[MACE-MPA-0 (machine-learned potential)] Hf4CuC2S (space group P-6m2) (remark: without LO-TO splitting): ω_max(Γ) = 425 cm⁻¹
[rev-vdW-DF2] CuAg2Sn (space group C2/m): DOS within ~0.4 eV of EF = 0.300 states/eV per atom
[SCAN+rVV10] Ba2In3Ge (space group R-3m): enthalpy of formation = -0.6 eV per atom
[HSEsol] 2H-AlCuO2 (space group #194): lowest q = 0 optical phonon frequency ν_opt (minus sign if imaginary) = 71.57 cm⁻¹
[PET-OMat-S (machine-learned potential)] Cu2NiSr (space group #160) (remark: without LO-TO splitting): ω_max(Γ) = 247 cm⁻¹
[PBEsol] Ta2K3AsO9 (space group #164): lowest q = 0 optical phonon frequency ν_opt (minus sign if imaginary) = 160.0 cm⁻¹, mean electronic dielectric constant ε∞ = 5.120, directionally averaged long-wavelength refractive index = 2.263, birefringence Δn (ne − no) = -0.006
[HSE06] Cd3S2Se (space group #71), pressure: 1 GPa: lowest q = 0 optical phonon frequency ν_opt (minus sign if imaginary) = 60.10 cm⁻¹
[PBEsol] α-GaCuO2: enthalpy of formation = -1.4 eV per atom
[HSE06] BeHg3Te4 (space group P-43m): enthalpy of formation = -0.3 eV per atom
[LDA] CaTlO6Cl (space group P312): VRH shear modulus G = 37.60 GPa, E_VRH = 100.4 GPa, elastic stiffness coefficient c11 = 209.0 GPa, elastic stiffness coefficient c12 = 139.7 GPa, elastic stiffness coefficient c13 = 46.37 GPa
[PBEsol] Al4Ti5La (space group #123) (remark: without LO-TO splitting): ω_max(Γ) = 318 cm⁻¹
[MACE-MPA-0 (machine-learned potential)] Cu2AgPt (space group #99) (remark: without LO-TO splitting): ω_max(Γ) = 211 cm⁻¹